{"compound": "intermediate of the gas-phase ligand exchange Rh(Me-amd)(CO)2 + SiH3N(CH3)2 → Rh(N(CH3)2)(CO)2 + SiH3N(C(CH3)(NCH3))(CH3)", "system": "singlet, with both the old and the new bonds; Me-amd: N,N'-dimethylacetamidinate", "method": "ωB97X-D3(BJ)", "Rh–N distance (bond broken in the reaction) [angstrom]": 2.09, "Mayer bond order of the reaction's scissile Rh–N bond": 0.34, "Si–N distance (bond broken in the reaction) [angstrom]": 1.99, "Mayer bond order of the reaction's scissile Si–N bond": 0.61, "Rh–N separation for the bond created by the reaction [angstrom]": 2.11, "Rh-N Mayer bond order (bond formed by the reaction)": 0.37}